| Formula | Case | Method | Remark | Length of the newly formed Zn–O bond in the product [Å] | Length of the newly formed C–Cu bond in the product [Å] |
|---|---|---|---|---|---|
| bare Cu2O(111) | reaction ZnEt2 → ZnEt* + Et* (dissociative adsorption), computational cell spanning 1.24 nm^2 | r²SCAN+rVV10 | the reference surface relaxed to a lower form | 1.93 | 1.92 |